La2Sr2O5 in #64 was studied in MACE-MPA-0 (machine-learned potential) (remark: without LO-TO splitting), where its highest phonon wavenumber at q = 0 (without LO–TO splitting) equals 486 1/cm. ScNbB3 in Cmcm was studied in PET-MAD-S 1.6 (machine-learned potential) (remark: without LO-TO splitting), where its highest phonon wavenumber at q = 0 (without LO–TO splitting) equals 691 1/cm. Within MACE-MPA-0 (machine-learned potential), NbTiZr2N4 in #99 (remark: without LO-TO splitting) is found to have a highest phonon wavenumber at q = 0 (without LO–TO splitting) of 553 1/cm. Sn2OFBr in #67 was studied in SevenNet-l3i5 (machine-learned potential) (remark: without LO-TO splitting), where its highest phonon wavenumber at q = 0 (without LO–TO splitting) equals 334 1/cm. ZrSnS4 in P21/m was studied in rVV10 (remark: without LO-TO splitting), where its highest phonon wavenumber at q = 0 (without LO–TO splitting) equals 326 1/cm. AlIn4P4Sb in #119 was studied in PET-OMat-S (machine-learned potential) (remark: without LO-TO splitting), where its highest phonon wavenumber at q = 0 (without LO–TO splitting) equals 382 1/cm. Ni2Zr2Sb in #127 was studied in DFT-PBEsol (remark: without LO-TO splitting), where its highest phonon wavenumber at q = 0 (without LO–TO splitting) equals 268 1/cm. Nb2TiN3 in #187 was studied in SevenNet-0 (machine-learned potential) (remark: without LO-TO splitting), where its highest phonon wavenumber at q = 0 (without LO–TO splitting) equals 649 1/cm.